{"formula": "intermediate for Si-O bond breaking in wet etching of SiO2 by aqueous OH⁻ (cluster model Si(OSiH3)(OH)2-OSiH3)", "case": "3 further explicit waters, etchant at 1 mol/L, associative path; at this point: adduct", "xc": "ωB97M-V/SMD//B3LYP-D4", "WBI of the Si–O bond to the leaving group": 0.51, "IAO partial charge of the central Si [e]": 1.85, "IAO partial charge of the leaving oxygen atom [e]": -1.02}
{"formula": "NbAs", "sg": "I41md", "case": "free-standing 1.13 nm thick (112) film, 10 atomic layers, unlike faces with the top one Nb-terminated, 300 K, current along [1-10], by projection on atomic spheres", "xc": "r2SCAN", "remark": "magnetic here, unlike the bulk, perhaps spuriously; functionals differ widely on its moments; very sensitive to the Fermi level", "proportion of the total ballistic conductance G_bal in atomic plane 7 from the top (a plane of niobium) [%]": 13.4, "proportion of the total ballistic conductance G_bal in atomic plane 8 from the top (a plane of arsenic) [%]": 1.5, "proportion of the total ballistic conductance G_bal in atomic plane 9 from the top (a plane of niobium) [%]": 19.0, "proportion of the total ballistic conductance G_bal in atomic plane 10 from the top (a plane of arsenic) [%]": 1.6}
{"formula": "reaction H2* → 2 H* on Ru(0001) precovered with 2.5 chd per nm²", "case": "1.59 nm² cell, chd: 1,3-cyclohexadiene", "xc": "rev-vdW-DF2", "d_TS(H–H) of the breaking bond [Å]": 1.05, "magnitude of the TS imaginary frequency with the slab atoms held fixed [cm^-1]": 384, "net Bader charge of the adsorbate at the transition state [e]": -0.11}
{"formula": "gas-phase reaction SnCl2(NMe2)2 → SnCl(NMe2)2 + Cl", "xc": "a collision-limit estimate on r2SCAN-D4//PBE0-D3(BJ)", "remark": "not checked against measurements", "log10 of the upper limit to the high-pressure-limit rate constant (s⁻¹) at 200 °C": -18.7, "log10 of the upper limit to the high-pressure-limit rate constant (s⁻¹) at 300 °C": -12.3, "log10 of the upper limit to the high-pressure-limit rate constant (s⁻¹) at 400 °C": -7.8}
{"formula": "the reaction SiBrCH3* → SiCH3* + Br* on Si-terminated tetragonal MoSi2(112)", "xc": "harmonic transition-state theory on optB88-vdW//rev-vdW-DF2", "remark": "the same calculation in rev-vdW-DF2 missed its lab check on barriers; the surface itself rearranges", "log₁₀(k_−1/s⁻¹), reverse step, per site with θ = 1 for each reacting adsorbate, T = 300 °C": 8.1}
{"formula": "platinum monosilicide (PtSi)", "sg": "Pnma, No. 62", "case": "random vacancies on the Pt sublattice, concentration 24% on the platinum sublattice, 12.0 per 100 sites overall", "xc": "PBEsol", "remark": "the perfect host distorts too; a cell changed shape, which a film might not allow", "ρ [g/cc]": 10.6, "ΔV/V_0 vs. the defect-free crystal with equal site count (uncertainty ≥ 0.5 percentage points) [%]": -7.3}
{"formula": "SiCl4 on hydroxylated bixbyite In2O3(111) with 3.4 bridging OH per nm²", "case": "coverage 0.56 per nm², reacted: split into SiCl3 (on O) and Cl (on In), 1 Si-Cl bond opened", "xc": "ωB97M-V//r2SCAN+rVV10", "remark": "not checked against measurements; other products may be lower", "reactive adsorption energy relative to the gas-phase molecule (negative = exothermic) [eV]": -2.98}
{"formula": "amorphous InGaZnO4 generated with a cooling rate of 3 K/ps", "case": "Ga atom (bonded to 4 O; 3.17 Å from the defect) at an O vacancy holding two H (charge +2; as one H on metal and a hydroxyl; the missing O was bonded to 2 In and 1 Zn; nearest metals In at 2.1 Å, Zn at 2.1 Å, In at 2.2 Å, Ga at 2.9 Å and Zn at 3.4 Å)", "xc": "r2SCAN", "remark": "not checked against measurements; a learned potential made the glass; without the cell's charged background, about 0.2 eV higher per unit of positive charge; with the core hole its sign may differ", "initial-state Ga 1s core-level binding energy shift relative to the Ga average in the defect-free film [eV]": 0.08, "initial-state contribution to the Ga 1s binding energy shift, referenced to the same atom with no defect present [eV]": 0.08}
{"formula": "O vacancy decorated with 2 F atoms near the amorphous Al2O3/amorphous InGaZnO4 interface", "case": "0.4 angstroms inside the Al2O3 (amorphous) from interface 2", "xc": "HISS", "remark": "one site in one model; includes a wider rearrangement of the stack; an unsure charge correction; a lower structure may be missing; not checked against measurements", "DFT reaction energy of passivation against F2 molecules, E_F at mid-gap in amorphous InGaZnO4 (negative values exothermic) [eV]": -5.41, "ΔE_rxn for passivation from 2 HF releasing H2 (exothermic negative), at mid-gap E_F of amorphous InGaZnO4 [eV]": 0.67}
{"formula": "clean β2(2×4)-reconstructed GaAs(001)", "case": "reaction Ga(C2H5)3(g) → Ga(C2H5)2* + C2H5* (dissociative adsorption) at the two atoms of one dimer (bare As and bare As), upper dimer, 2.55 nm² supercell", "xc": "rev-vdW-DF2//r2SCAN+rVV10", "remark": "r2SCAN+rVV10 missed its lab check on barriers", "barrier height referenced to the adsorbed state [eV]": 1.12, "ΔE‡ measured from the infinitely separated reactants [eV]": 0.38, "activation energy of the reverse reaction [eV]": 1.75, "effective energy barrier (largest climb from any state to any later state on the path) [eV]": 1.12}
{"formula": "Ge monolayer on Si(001)-(2×1), bare except at the reaction site", "case": "reaction BH* → B* + H* (decomposition of an adsorbed fragment; the group's H moves to a surface Ge atom that is three or more bonds from its site) bridging neighbouring atoms of two dimers in one row (Ge and Ge), lateral cell area of 2.36 nm²", "xc": "HSE06-D3(BJ)//r2SCAN+rVV10", "remark": "r2SCAN+rVV10 missed its lab check on barriers; a lower path may exist; a spin crossing wasn't calculated; a state with two lone dangling bonds may have a lower, spin-polarized form; the reference surface relaxed to a lower form; the surface rearranged as it relaxed", "barrier height [eV]": 2.82}
{"formula": "bond-cleaving attack of water, assisted by F⁻, on the Si–N bond of the Si3N4 cluster model Si(NH2)2(OH)-NHSiH3 in the aqueous phase", "case": "3 additional explicit H₂O, etchant at 1 mol L⁻¹, associative reaction path", "xc": "ωB97M-V/SMD//B3LYP-D4", "remark": "this method missed its lab check", "ΔG_IM4 relative to the sum of the isolated reactants (adduct, T = 25 °C) [kJ/mol]": 23.6, "free energy of TS5 (Si-N bond breaking) at 25 °C with respect to the separated reactants [kJ/mol]": 42.7, "free energy of the product complex with respect to the isolated reactants at 25 °C [kJ/mol]": -8.9}
{"formula": "one Ag atom on free-standing pristine monolayer 1H-WSe2, at 6% biaxial tension", "case": "adsorption minimum, periodically repeated 81-atom sheet", "xc": "r2SCAN+rVV10", "remark": "the spin state depends on the k-mesh", "highest occupied eigenvalue aligned to the electrostatic vacuum potential on the atom's side [eV]": -4.38, "E_LUMO vs. vacuum level on the side with the atom [eV]": -4.27}
{"formula": "copper (Cu)", "sg": "Fm-3m, No. 225", "case": "cadmium replacing copper at the intrinsic stacking fault on the (111) plane", "xc": "r2SCAN", "remark": "not checked against measurements", "segregation energy at the site closest to the fault plane (negative = bound) [eV]": -0.040}
{"formula": "hydrogenated a-C containing 36 atom % H (C96H54 supercell)", "case": "one Kr atom, deepest energy well in a single cell, centered 2.79 Å from the closest atom of the undisturbed matrix, with a closest contact of 2.81 Å between Kr and H", "xc": "PBE0-D3(BJ) on r2SCAN+rVV10 geometries", "remark": "not checked against measurements; the glass is a bond-switching model", "gas insertion energy E_ins (w.r.t. the free gas, negative for binding) [eV]": -0.31}
{"formula": "clean α-Al2O3(0001) surface", "case": "ordered monolayer of the carboxylic acid C7H6O2 (R-COOH → RCOO* + H*, R = phenyl, H* on a surface anion), molecular coverage 3.41 nm⁻², 2 per periodic cell", "xc": "optB88-vdW on rev-vdW-DF2 geometries", "remark": "not checked against measurements", "per-molecule reaction energy ΔE_r (from the uncoated surface and gaseous reactant, ΔE_r < 0 favorable) [eV]": -2.91}
{"formula": "amorphous InGaZnO_x (In/Ga/Zn molar ratio 2/1/2)", "case": "O atom (neighbours Zn at 2.00 Å (which has 4 O), In at 2.09 Å (6 O), In at 2.10 Å (5 O)), defect-free quenched configuration #1, spectral broadening 1 eV, measured ZnO peak used as the energy calibration standard", "xc": "LAK with a full core hole on r2SCAN geometries", "remark": "such values missed their lab check; a learned potential made the glass", "O K-edge XANES onset energy at σ = 0.25 Mb [eV]": 530.96, "E_centroid (O K-edge XAS, 528–548 eV) [eV]": 538.22, "photon energy of the 1st of 3 absorption maxima at the oxygen K edge [eV]": 533.3, "O K-edge NEXAFS peak energy (2nd peak out of 3) [eV]": 537.2, "energy of the 3rd of 3 absorption maxima at the oxygen K edge [eV]": 542.7}
{"formula": "loss of one H atom from adsorbed CH2CH to the surface, forming CH2C* and H*, on Al-terminated Al3Ta(110)", "xc": "rev-vdW-DF2", "remark": "this method missed its lab check", "barrier height from the adsorbed reactant to the transition state [eV]": 0.75}
{"formula": "β-gallium sesquioxide", "sg": "C2/m, No. 12", "case": "magnesium–vacancy complex (MgGa–VO), charge 0, spin 1/2, on the O site with 3 Ga at a mean 1.91 Å and the Ga site with 6 O at a mean 2.00 Å, about C1 symmetry, nucleus: O with 3 Ga at 1.88 to 2.04 Å and 1 Mg at 2.11 Å, 4.26 Å from the atom with the most spin", "xc": "HSE06", "remark": "this charge is never the stable one", "atomic p spin population ρ_p (PAW sphere) [electrons]": 0.007}
{"formula": "dissociation of Mo(NH3)(OH)* into Mo(NH3)* and OH* on Mo/N-terminated β-Mo2N(001)", "xc": "harmonic transition-state theory on RPBE//rev-vdW-DF2", "log10(k_f/s⁻¹) at 200 °C": 6.1, "log10(k_f/s⁻¹) at 300 °C": 7.4, "log10(k_f/s⁻¹) at 400 °C": 8.3, "log₁₀(k_−1/s⁻¹), reverse step, per site with θ = 1 for each reacting adsorbate, T = 300 °C": 10.5}
{"formula": "free pair of neutral bromine and rhenium atoms", "case": "zero of energy at infinitely separated atoms, lowest electronic state obtained", "xc": "scalar-relativistic PBE0", "remark": "not checked against measurements; lacks spin-orbit coupling, which matters here", "interatomic potential at 1.1 Å [eV]": 134.2, "interatomic potential at 1.2 Å [eV]": 85.15, "interatomic potential at 1.3 Å [eV]": 54.20, "interatomic potential at 1.4 Å [eV]": 34.38, "interatomic potential at 1.5 Å [eV]": 21.44, "interatomic potential at 1.6 Å [eV]": 12.50}
{"formula": "4H-carborundum", "sg": "P63mc, No. 186", "case": "gold substitutional on silicon (AuSi), 4H phase, Si h site, -1 charge state with 2 unpaired electrons, 1×10²⁰ defects per cm³, without scattering by free carriers, at 300 K in the relaxation time approximation", "xc": "HSE06 (partly with r2SCAN force constants) + T-matrix and Boltzmann transport", "remark": "the same calculation in r2SCAN missed its lab check on dopants that give free carriers; the defect's scattering is probably a little low; leaves out scattering by the defect's spin or reorientation; from a small supercell, whose images affect the defect strongly; the force constants are rough", "phonon frequency at 50% thermal conductivity accumulation [THz]": 5.8, "mean free path below which phonons carry 50% of the heat [nm]": 74}
{"formula": "the gas-phase reaction [Ge(OMe)2]2 → 2 Ge(OMe)2", "xc": "PBE0-D3(BJ)", "remark": "not checked against measurements", "Δ_dissH(298 K) [kJ/mol]": 102.4, "reaction entropy at 298 K and 1 bar [J/(mol K)]": 194}
{"formula": "tetragonal (P42/nmc) Hf0.5Zr0.5O2 co-doped with La on 6.25% and Ge on 3.12% of the cation sites, with compensating vacancies on 1.56% of the O sites", "case": "fully relaxed, single Zr15Hf14La2GeO63 SQS", "xc": "r2SCAN+rVV10", "⟨Z*⟩ of La [e]": 4.25, "⟨Z*⟩ of Hf [e]": 5.27, "⟨Z*⟩ of Zr [e]": 5.36, "⟨Z*⟩ of Ge [e]": 3.82, "⟨Z*⟩ of O [e]": -2.64}
{"formula": "S substituting for Sc at the coincidence interface of Al3Sc(111) with Ta-terminated WC-type TaN(0001)", "case": "one solute atom per 0.87 nm², matched at 1:4 surface cells, rotated by 0°, TaN strained by -1.6% and -1.6%", "xc": "RPBE", "remark": "the same calculation in r2SCAN missed its lab check; an idealized interface, with no sites tried inside the TaN; the conductor would break within itself first", "Rice-Wang change in work of separation per solute atom, solute on the TaN fracture surface (negative if embrittling) [eV]": -2.27}
{"formula": "bare anatase TiO2(001)", "case": "etch step F2(g) → F (on 1 O and 2 Ti) + F (on 1 Ti) (F2 breaking its F-F bond), A = 1.28 nm² per surface cell", "xc": "ωB97M-V//r2SCAN+rVV10", "remark": "not checked against measurements", "E(product) − E(separated reactants) [eV]": -3.54}
{"formula": "copper dialuminide (CuAl2)", "sg": "I4/mcm, No. 140", "case": "freestanding 1.84 nm (110) film, 17 atomic layers, Al termination on both faces, as-cut d_12 = 1.35 Å to the subsurface Al layer, ordered O overlayer on the top face, coverage 4.9 atoms nm⁻², T = 300 K, I ∥ [1-1-1]", "xc": "r2SCAN", "remark": "not checked against measurements", "width-normalised Sharvin conductance G_Sh/W [G₀/nm]": 13.6, "G_ballistic/A [×10¹⁵ S/m²]": 0.573, "area-normalized ballistic conductance relative to bulk": 0.600, "conductivity relative to bulk at the same constant relaxation time": 0.396, "ballistic conductance ratio G/G_clean (same crystallographic direction)": 0.761}
{"formula": "Σ13 [-111](431) symmetric tilt boundary in CsCl-type NiAl", "xc": "PBEsol", "remark": "not checked against measurements", "W_sep (work of separation) [J/m²]": 2.92}
{"formula": "hydroxylated (-111) face of monoclinic-phase HfO2 bearing 2.3 terminal and 2.3 bridging OH groups per square nanometer", "case": "O atom (in C4H13HfN2O; bonded to H and Hf) of the adsorbed product of the step O-Hf(NMe2)3* + H2O → O-Hf(NMe2)2(OH)* + HNMe2 (earlier: Hf(NMe2)4 binds at O-H and loses NMe2 as HNMe2), 0.76 nm⁻² coverage", "xc": "r2SCAN on r2SCAN+rVV10 geometries", "remark": "the product may have lower forms", "ground-state Bader charge of O [e]": -1.31, "O Bader charge (core-hole state, incl. hole charge) [e]": -0.81, "extra electrons in the adsorbate's Bader volumes with the core hole relative to the ground state (overestimate of charge transfer)": 0.23}
{"formula": "aqueous conversion of [Bi(CH3N5)(OH)(H2O)5]²⁺ (distorted pentagonal bipyramidal, singlet, ligand bound by 1 ring N, protonated at ring N) to [Bi(CH3N5)(OH)(H2O)4]²⁺ (pentagonal pyramidal, singlet, ligand bound by 1 ring N, protonated at ring N)", "case": "balanced by liquid water; ligand, in any protonation state: 5-aminotetrazolate", "xc": "PBE0-D3(BJ)/SMD//B3LYP-D4 with no outer waters", "remark": "not checked against measurements", "standard Gibbs free energy change at 25 °C [kJ/mol]": -1.3}
{"formula": "the gas-phase dissociative electron attachment e⁻ + Zn(allyl) → Zn + allyl⁻", "xc": "B2GP-PLYP-D3(BJ)//ωB97X-D3(BJ)", "remark": "not checked against measurements", "thermodynamic threshold energy at 0 K [eV]": -0.37}
{"formula": "InAl7N8", "sg": "Cm", "case": "Ca on In's site, an ordered alloy", "xc": "HSE06", "remark": "a lower state may be missing; not checked against measurements", "full width at half maximum of the emission band at 300 K for electron capture at charge 0 [eV]": 0.61}